According to RPBE, H2O/Cu(110), clean surface (0.93 intact molecules per nm²) has a closest bonding distance of adsorbate O to surface Cu of 2.30 Å.